ZrO₂(1̄11) (monoclinic, hydroxylated, 2.3 terminal OH + 2.3 bridging OH + 2.3 H₂O per nm²), surface O atom (bonded to H and Zr, and to In of the adsorbate; level with the adsorbate-free surface's top heavy atom) beside the adsorbed product of the step O-H* + InMe3 → O-InMe2* + CH4, surface concentration Γ = 0.75 nm⁻² by r²SCAN on r²SCAN+rVV10 geometries (remark: the product may have lower forms) -> ground-state QTAIM charge of O -1.33 e, Bader charge on core-ionised O, counting the hole's positive charge -0.86 e
Si0.5Ge0.5(100), with OH on each dimer's Si and H on its Ge, on alternate sides of the row, etch step (*Ge)2(*GeH)Si(OH) + HBr(g) → (*Ge)(*GeH)SiBr(OH) + *GeH (HBr breaking the Si-Ge back bond), at the Si that starts bonded to O at 1.66, Ge at 2.39, Ge at 2.39 and Ge at 2.46 Å, whose 2.39 Å bond breaks, 1.22 nm² cell by RPBE//r²SCAN+rVV10 (remark: r2SCAN+rVV10 missed its lab check on barriers; one random arrangement of the alloy) -> intrinsic activation barrier (referenced to the adsorbed reactants) 1.05 eV, transition state energy ETS referenced to the free reactants 0.95 eV, reverse activation barrier 0.57 eV, overall activation energy (maximum energy increase from any state to any subsequent state) 1.05 eV
a-In–Ga–Zn–O with cation ratio In:Ga:Zn = 2:1:3, Ga atom (bonded to 5 O; 3.60 Å from the defect) at an O vacancy (charge 0; the missing O was bonded to 2 In and 1 Zn; nearest metals In at 2.0 Å, Zn at 2.3 Å, In at 2.6 Å, Zn at 2.6 Å and In at 3.0 Å) by DFT (r2SCAN) (remark: such values missed their lab check; a learned potential made the glass; it may ionize in a larger cell) -> ⁷¹Ga C_Q -12.4 MHz, ηQ 0.42
orthorhombic hafnium(IV) oxide (Pca2₁), Al(Hf)-Hᵢ pair, charge +1, spin 1/2, about C1 symmetry, nucleus: Hf with 7 O at 2.08 to 2.28 Å, 3.46 Å from the atom with the most spin by hybrid DFT (HSE06) (remark: a lower, rearranged state exists; the electron may be partly the host's own; the isotropic part lacks core polarization) -> smallest-magnitude principal value of the ¹⁷⁷Hf hyperfine tensor -9.50 MHz, intermediate-magnitude principal value of the ¹⁷⁷Hf hyperfine tensor -9.97 MHz, ¹⁷⁷Hf HFC principal value Aii (greatest in magnitude) -10.6 MHz
amorphous In-Ga-Zn oxide (In:Ga:Zn = 3:2:1), O atom (bonded to 2 In and 1 Ga; 3.04 Å from the defect) at interstitial H (charge -1; as a hydroxyl; nearest metals Ga at 2.6 Å, Ga at 2.6 Å, In at 2.6 Å, Ga at 2.6 Å and In at 2.7 Å) by HSE06 on r²SCAN geometries (remark: such values missed their lab check; a learned potential made the glass; it may ionize in a larger cell; metals trap two of the electrons, and in HSE06 such forms are almost never as stable as charge +1) -> ¹⁷O quadrupole coupling C_Q (eQV_zz/h) 5.21 MHz
ordered Hf₀.₅Zr₀.₅O₂ (Pc), Ag(Hf) defect, polar orthorhombic phase, Hf and Zr in alternate (001) planes, charge +1, spin 1, about C1 symmetry, nucleus: Zr with 7 O at 2.02 to 2.26 Å, 4.37 Å from the atom with the most spin by r²SCAN on HSE06 geometries (remark: hardly checked against measurements for such a metal; a lower, rearranged state exists; the isotropic part is numerically unsure by about 3 MHz; the isotropic part lacks core polarization; in a test radical the isotropic part was over 25% off the all-electron value) -> a_iso(⁹¹Zr) 6.10 MHz
MgO (Fm-3m), Li on Mg's site next to Sc on Mg's site, charge +1, spin 1/2, about Cs symmetry, nucleus: O with 5 Mg at 2.06 to 2.11 Å and 1 Li at 2.07 Å, 2.99 Å from the atom with the most spin, mean of 2 alike by PBEsol on HSE06 geometries (remark: HSE06, which gave the structure, may spread the hole too far) -> ¹⁷O A_iso -2.22 MHz, ¹⁷O dipolar hyperfine coupling T (A∥ = a_iso + 2T) -9.65 MHz, ¹⁷O quadrupole coupling constant -1.14 MHz, spin-up minus spin-down electron count in the atom's Voronoi cell 0.063 electrons
an extra In atom in amorphous Ti35Al15N50, relaxed from the largest voids, mean over sites by DFT (r2SCAN) (remark: this method missed its lab check; a learned potential made the glass; other atoms move most in some hops; single hops understate the barrier to diffusion) -> migration barrier of the lowest-energy single hop, relative to its starting site 1.40 eV, transition-state solution energy for the easiest hop, relative to bulk indium 3.81 eV
pristine Ta(110), surface Ta atom (bonded to H and 10 Ta; level with the adsorbate-free surface's top heavy atom; one of 2 alike) beside reacted HBr (split into Br (on Ta) and H (on Ta)), surface concentration Γ = 0.81 nm⁻² by r²SCAN ΔSCF on r²SCAN+rVV10 geometries (remark: other products may be lower) -> Ta 4f7/2 binding energy (referenced to the Fermi level, calibrated to one measured line) 21.92 eV, Ta 4f7/2 relative binding energy (substrate line set to zero) 0.35 eV, initial-state component of the Ta 4f7/2 binding energy shift with respect to the substrate line 0.44 eV, ΔBE_final(Ta 4f7/2) vs. substrate peak -0.09 eV
amorphous InGaO_x (In/Ga = 2/1), O atom (bonded to 2 In and 2 Ga at 1.99 to 2.48 Å), pristine, quenched model 8 by DFT (r2SCAN) (remark: such values missed their lab check; a learned potential made the glass) -> ¹⁷O quadrupole coupling C_Q (eQV_zz/h) 2.37 MHz, ηQ 0.46
additional zinc atom in an amorphous SiOCN matrix containing 11% hydrogen, q = 0, mean over supercells by DD-PBE0 on r²SCAN geometries (remark: not checked against measurements; the glass is a bond-switching model; a lower path may be missing; charge or spin leaves the guest in some cells; an electronic state is unsure) -> overall barrier to travel 10 Å from the most stable position 2.88 eV
monoclinic Al₃N₄Y (Cm), K(Y) defect, ordered alloy by DD-RSH-CAM -> (+1/0) level relative to the valence band maximum 1.63 eV, donor ionization energy (+1/0) 2.63 eV, acceptor ionization energy (0/−1) 1.96 eV, (0/−1) level's depth below the conduction band minimum 2.30 eV, (−1/−2) level relative to the valence band maximum 2.42 eV, (−1/−2) level's depth below the conduction band minimum 1.84 eV